DFT results

Formula & Space group & Case & Theory & Result \\
\hline
bcc iron & Im$\bar{3}$m & Si at a substitutional site (Si$_{\mathrm{Fe}}$), 1/32 substitution & r2SCAN & density of states within about 0.4 eV of the Fermi level 0.702 states/eV per atom; spin polarisation near the Fermi level -53.39 %; net spin moment of the cell 80.14 μB; largest spin moment on one atom 2.793 μB \\
CaLaAgSi$_{3}$ & Fmmm & Al incorporated on the Si sublattice (Al$_{\mathrm{Si}}$) (site 1 of 2), 1/12 substitution & BEEF-vdW & density of states within about 0.4 eV of the Fermi level 0.374 states/eV per atom \\
NbPt$_{5}$Pd$_{2}$ & I4/mmm & Mo incorporated on the Nb sublattice (Mo$_{\mathrm{Nb}}$), 1/5 substitution & r2SCAN & density of states within about 0.4 eV of the Fermi level 0.892 states/eV per atom \\
V$_{3}$Co & Pm$\bar{3}$n & As incorporated on the vanadium sublattice (As$_{\mathrm{V}}$), 1/24 substitution & r2SCAN & density of states within about 0.4 eV of the Fermi level 0.924 states/eV per atom \\